DFT results

LaSc3O6 (Imm2, no. 44), +1% biaxial strain parallel to (010); mBJ; theoretical E_g (direct): 4.302 eV
PbZn6Te7 (R3m, no. 160); DFT (PBEsol); theoretical E_g (direct): 1.064 eV